First-principles data

[r²SCAN] low-density amorphous structure of InGaZnO4 at 4.75 grams per cubic centimetre, 24 Zn atoms, quenched, defect-free, sample ID 4 (remark: not checked against measurements; a learned potential made the glass): standard deviation of the initial-state Zn 1s core-level shift across atoms = 0.39 eV, minimum initial-state Zn 1s binding energy shift relative to the mean = -0.61 eV, max. initial-state Zn 1s BE shift (vs. the mean of these Zn atoms) = 0.65 eV